Computed values

Q: What does r2SCAN on HSE06 geometries give for silver on the gallium site in GaN (charge +1, spin 3/2, about C3v symmetry, nucleus: Ga with 4 N at 1.93 to 1.96 Å, 3.24 Å from the atom with the most spin, mean of 3 alike) (remark: the isotropic part lacks core polarization; in a test radical the isotropic part was over 25% off the all-electron value)?
A: The isotropic ⁶⁹Ga hyperfine coupling a is -24.0 MHz and the axial ⁶⁹Ga hyperfine coupling b (A∥ = a + 2b) is 0.75 MHz.

Task: estimate the DD-PBE0 on HSE06 geometries result for chlorine on the oxygen site adjacent to beryllium on the gallium site in beta-Ga2O3 (charge +1, spin 1/2, on the Ga site with 4 O at a mean 1.84 Å and the O site with 3 Ga at a mean 1.91 Å, about C1 symmetry, nucleus: Ga with 6 O at 1.91 to 2.10 Å, 2.1 Å from the atom with the most spin) (remark: the isotropic part lacks core polarization).
Answer: isotropic ⁶⁹Ga hyperfine coupling a -32.8 MHz and axial ⁶⁹Ga hyperfine coupling b (A∥ = a + 2b) -0.41 MHz